Simulation summary

Al3B2GaP6 in P3m1
functional: LDA
theoretical E_gap: 0.8 eV